Calculated properties

monoclinic CsAgCu₂S₂ (C2/m, #12) by r²SCAN+rVV10 -> m_e* at 14° from a 0.36 m_0, electron effective mass m_e* along the b direction 0.53 m_0, electron effective mass at 14° from the normal to the ab plane 0.74 m_0
tetragonal tungsten bronze K₂CeNb₅O₁₅ by r²SCAN+U -> m_e* in the ab plane 2.9 m_0, electron m* (∥ c) 0.48 m_0